Simulation summary

alpha-quartz GeO2 (P3121), Y on Ge's site next to a vacancy of O, charge 0, spin 1/2, about C1 symmetry, nucleus: O with 2 Ge at 1.77 to 1.78 Å and 1 Y at 2.90 Å, 1.78 Å from the atom with the most spin
functional: r²SCAN on HSE06 geometries
remark: this charge is never the stable one
quadrupole coupling eQVzz/h of ¹⁷O: -6.07 MHz
net spin on the atom (in its Voronoi cell): 0.099 electrons

clean C54-TiSi2(001) slab, O atom (in C3CoO3; bonded to C, and to Ti of the surface; O-C 1.18 Å, O-surface Ti 2.43 Å) of reacted Co(CO)3(NO) (split into C3CoO3 (on Si and Ti), N (on Si and Ti) and O (on Si and Ti)), coverage = 0.64/nm2
functional: PBEsol ΔSCF on r²SCAN+rVV10 geometries
remark: its lab check passed, but had no case like this; the thin slab distorts; the surface is metastable, as it has a lower form; other products may be lower
core-level O 1s binding energy (from the Fermi level, calibrated to one measured line): 532.79 eV

baddeleyite-type HfO2, S–Mg defect pair (S_O–Mg_Hf), charge +2, on the O site with 3 Hf at 2.04 to 2.14 Å, atom: Mg with 5 O at 1.94 to 2.17 Å, 1 S at 2.34 Å and 2 Hf at 2.75 to 2.84 Å, part of the defect
functional: DFT-r2SCAN
Bader charge of Mg (ground state): 1.64 e

titanium silicide (TiSi) (#62), Mg at an interstitial site
functional: DFT-r2SCAN
remark: not checked against measurements; it pushes an atom of Si off its site
solution energy (against bulk Mg): 5.70 eV

amorphous indium gallium zinc oxide with an atomic ratio of In:Ga:Zn = 3:1:1, O atom (bonded to 2 In and 1 Ga at 1.83 to 2.26 Å), sample 6, generated by quenching, no defect introduced
functional: DFT-r2SCAN
remark: such values missed their lab check; a learned potential made the glass; the sign means little, as η is near 1
quadrupole coupling C_Q of ¹⁷O: 4.58 MHz
field-gradient asymmetry η: 0.91

one Sr atom on free-standing monolayer 1H-WS2 with O in place of one S of the upper face
functional: r²SCAN+rVV10
remark: not checked against measurements; assumes that the spin changes freely
barrier to pass through the sheet from where it lands (from above): 8.84 eV
barrier to pass through the sheet from where it lands (from below): 8.04 eV

Mg at the Σ9 (221)[1-10] symmetric tilt grain boundary in fcc Ir, substituting for Ir, 1.13 solute atoms per nm²
functional: PBEsol + SOC + Landauer transport
remark: the same calculation in r2SCAN missed its lab check on pure metals' clean boundaries; may not be converged
specific resistance added to the clean boundary's: 0.080 fΩ m²
specific resistance: 0.752 fΩ m²
mean electron reflection probability: 58.5 %
Landauer conductance per area: 0.7777 ×10¹⁵ S/m²

AsGaIn≡As• centre near the interface of Al2O3 on As-terminated In0.5Ga0.5As(001), 1.4 Å into the In0.5Ga0.5As from interface 2, the lower As-terminated (001) face of In0.5Ga0.5As against Al2O3, total charge 0, reaction: among the atoms of As-H + HF, a step that breaks As-H, As-H and Al-F and forms As-F and H-H
functional: r²SCAN+rVV10
remark: one path at one site in one model; a more direct path may be much lower; more than one step, with one saddle converged; not checked against measurements
forward barrier: 2.14 eV